surface reaction CHCHCH* → C₂H₂* + CH* on C54 TiSi₂(131) (Si/Ti termination, a < b < c setting) by RPBE//rev-vdW-DF2 (remark: not checked against measurements) -> reaction energy (each species adsorbed separately) -0.02 eV
reaction Al(CH3CH(CH2)CH3)3I* + ZrI3* → Al(CH3CH(CH2)CH3)2I* + Zr(CH3CH(CH2)CH3)I3* on Al-terminated D023-ZrAl3(110) by rev-vdW-DF2 -> Al-C distance in the transition state (breaking bond) 2.90 Å, C-Zr distance in the transition state (forming bond) 2.51 Å, magnitude of the transition state's imaginary frequency (rigid slab) 49 cm-1, net Bader charge on the adsorbate in the transition state -1.17 e, zero-point correction to the forward barrier 0.02 eV